a (001) SrTiO3/SrHfO3 perovskite SL ((3,1) stacking, σ = 0, Pc, pseudocubic setting, a ≤ b) was studied in PBEsol on r2SCAN+rVV10 geometries (remark: this method missed its lab check; its symmetry isn't settled), where its optical relative permittivity parallel to a equals 5.55, its ion-clamped dielectric constant along b equals 5.55 and its optical-frequency dielectric constant for E ∥ c equals 5.69.